ωB97X-D3(BJ) run on gaseous Mo(NtBu)2(OH)2⁻, doublet, anion of: bis(tert-butylimido)dihydroxomolybdenum finished: Hirshfeld spin population on each tert-butylimido ligand = 0.01, minimum Hirshfeld N_α − N_β for one hydroxo ligand = 0.05, maximum spin population on an individual hydroxide ligand from Hirshfeld analysis = 0.06